Computed values

HSE06 gives MnP2S6 (0001) (space group R3) (terminated by 3 S, with P beneath, from the bulk band edges) an ionization energy of 6.73 eV. r2SCAN gives MnTa4S8 (10-11) (space group P6_3/mmc) (terminated by half a plane of S, with 2 S and 4 Ta beneath) a work function of 4.97 eV.